Simulation summary

formula & symmetry & system & theory & remark & result & expt. \\
\hline
Nb2W3Mo2 (100) surface & C2/m, monoclinic & 9.9 Å slab & r2SCAN & - & average DOS within approximately ±0.2 eV of the Fermi level 0.700 states/eV per atom & - \\
Ga12TeS5Se6 & P31m, trigonal & - & PBE+D3(BJ) & - & formation energy -0.6 eV per atom & - \\
W4Mo & R-3m & - & PW91 & - & average DOS within approximately ±0.2 eV of the Fermi level 0.502 states/eV per atom & - \\
K4AgAuP2 & C2/m & - & PBEsol & doubtful & εs 13 & - \\
wurtzite BeO (11-20) surface & - & 10.8 Å slab & HSE06@PBE & - & calculated band-gap energy 7.6 eV & bulk BeO (P63mc): band gap 10.6 eV \\
4H-ZnS & P63mc & (11-20) surface, 3.8 Å film & PBEsol & - & surface energy σ 0.4 J/m2 & - \\
ZrSn3O8 & R-3, rhombohedral & - & r2SCAN+rVV10 & - & K0 240 GPa & - \\
As15Te & P1, triclinic & intermediate defect pair & LAK & doubtful: it includes the strain energy of another functional's geometry & defect–defect interaction energy (negative if attractive) -0.104 eV & - \\
Nb3Ga2 (100) surface & P4/mbm, tetragonal & 10.4 Å slab & PBEsol & - & average DOS within approximately ±0.2 eV of the Fermi level 0.774 states/eV per atom & - \\
Sc2InN3 & I4/mmm & neutral Sc vacancy, 30-atom cell & PBE & doubtful: the moment doesn't fit the electron count, so bands are partly filled on this k-mesh & net spin magnetic moment per cell 1.873 Bohr magnetons; largest local spin magnetic moment μ_spin 0.137 Bohr magnetons & - \\
Na3LiAl4O8 & C2, monoclinic & V_Na⁰ (site 2 of 2), 32-atom supercell & r2SCAN & - & net spin magnetic moment per cell 1 Bohr magnetons; largest local spin magnetic moment μ_spin 0.137 Bohr magnetons & - \\
GeSi7 & R3, rhombohedral & Bi_Ge, on 1 of 4 sublattice sites & PBEsol & - & average DOS within approximately ±0.4 eV of the Fermi level 0.193 states/eV per atom & - \\
cubic La2O3 & - & V_La⁰ (site 2 of 2), 40-atom supercell & HSEsol & - & calculated widest gap in the density of states around EF 4.520 eV; calculated highest occupied to lowest unoccupied eigenvalue gap 0.144 eV; net spin magnetic moment per cell 3 Bohr magnetons; largest local spin magnetic moment μ_spin 0.256 Bohr magnetons & La2O3 (C-form, Ia-3): optical gap 5.6 eV (film, onset of strong absorption, UV absorption edge) \\
Sn3Si3N8 & P-6, hexagonal & Ga_Si, on 1 of 6 sublattice sites & PBEsol & - & substitutional energy 3.1 eV & - \\
HfTa (11-20) surface & R-3m, rhombohedral & 10.6 Å slab & PBE & doubtful: it includes the strain energy of another functional's geometry & surface energy σ 2.1 J/m2 & - \\
orthorhombic PdSe2 & Pbca, orthorhombic & - & PBEsol & - & average DOS within approximately ±0.4 eV of the Fermi level 0.556 states/eV per atom & - \\
Janus SnSSe & - & nanosheet, number of layers: 2 & r2SCAN & - & calculated min. direct gap 1.489 eV & - \\
Bi6Sb2Se11S & - & nanosheet & r2SCAN & - & ionization potential 5.9 eV & - \\
Mn2RuGe (100) surface & Ama2, orthorhombic & 6.1 Å slab & PBE & - & average DOS within approximately ±0.2 eV of the Fermi level 1.014 states/eV per atom; spin polarisation of the electronic states near the Fermi level 17.26 %; largest local spin magnetic moment μ_spin 3.067 Bohr magnetons & - \\
VGe2Sb (11-20) surface & R3m, rhombohedral & 5.4 Å slab & PBEsol & - & mean nearest-neighbour (NN) spacing 2.507 Å; slab thickness between the outermost nuclei 4.423 Å & - \\
In2PSb (11-20) surface & P3m1, trigonal & 6.6 Å slab & PBEsol & - & electron affinity (EA) 4.4 eV & - \\
TiIrO4 & Cmmm & neutral O vacancy (next to 1 Ir and 2 Ti), 24-atom cell & PBE & - & average DOS within approximately ±0.4 eV of the Fermi level 0.433 states/eV per atom & - \\
Si3C2Ge & Imm2, orthorhombic & - & LDA & - & average DOS within approximately ±0.2 eV of the Fermi level 0.137 states/eV per atom & - \\
Sc2Ni2Sn & P4/mbm, tetragonal & - & LDA (VWN) & - & average DOS within approximately ±0.2 eV of the Fermi level 0.704 states/eV per atom & - \\